| Crystal | Symmetry | Case | Functional | Bond length d of the most stretched W–W pair at a tensile strain of 12.5% [Å] | Bond length d of the most stretched W–W pair at a tensile strain of 15% [Å] | Bond length d of the most stretched W–W pair at a tensile strain of 17.5% [Å] |
|---|---|---|---|---|---|---|
| tungsten | Im-3m | ordered alloy formed by replacing 1 out of every 16 W atoms with Y, W15Y (Pm-3m), neutral cell, [100] uniaxial tension with lateral and shear stresses relaxed | r2SCAN meta-GGA | 3.752 | 3.881 | 4.014 |